DFT results

Compound  Space group  Theory  Mean Ta–neighbor distance (14 nearest neighbors) [Å]
Li3TaNb2Co3Al3  Cc  DFT (r2SCAN)  2.763
ordered Ta0.5Nb1.5Au  Imma, orthorhombic  DFT (r2SCAN)  3.036